Simulation summary

Formula	Space group	Functional	Electron effective mass [m₀]
NpK₂I₄Cl₂	C2/m	r2SCAN+rVV10	7.20